Simulation summary

| Compound | Space group | Theory | Electron-phonon coupling constant λ | Electronic mean free path ℓ at room temperature [nm] |
|---|---|---|---|---|
| WMo2 | Cmme | PBEsol | 0.378 | 12.81 |
| orthorhombic RuLaC₂ | Amm2 | r²SCAN | 0.896 | 3.564 |